Calculated properties

hexagonal YGaO3 in No. 185 by HSE06 => theoretical largest eigenvalue gap in the neighborhood of the Fermi level 4.781 eV, theoretical E_gap (HOMO-LUMO) 4.781 eV